Mn6Zn7 (R-3m) by GGA-PBEsol (remark: not the ground state) -> computed band-gap energy 0.0 eV
Ge2H6O2S (Cmcm) by rVV10 -> computed band-gap energy 2.6 eV
Mn2N (Pnnm), +2% (001) biaxial strain by HSE06 -> computed band-gap energy 0.0 eV
MgLi2GeS4 (I-42m) by HSE06 -> computed band-gap energy 3.9 eV
CaH2S2 (P-3m1) by HSE06 -> computed band-gap energy 4.6 eV
GeSe2 (I-42d), at 2 GPa by HSE06 -> computed band-gap energy 2.3 eV [experimental value: GeSe2 (amorphous) at ambient pressure: optical gap = 2.2 eV (optical absorption)]
CSe2 (P42/mnm), at p = 1.5 GPa by r2SCAN0 -> computed band-gap energy 3.2 eV
InSb (Cmcm) by MS-PBEl -> computed band-gap energy 0.0 eV [experimental value: InSb (ZnS type, F-43m): band gap = 0.17 eV (298 K)]
Sc6S2OSe6 (Imm2), -3.6% (001) biaxial strain by HSE06 -> computed band-gap energy 3.3 eV
Mo3Ag (Pm-3n), on the lattice of Mo3Ir by HSE06 -> computed band-gap energy 0.0 eV
MgIn2S3 (P-3m1), cell parameters taken from MgY2S3 by GGA-PBEsol -> computed band-gap energy 0.0 eV
MgAg2SiOSe3 (Cm) by r²SCAN -> computed band-gap energy 0.4 eV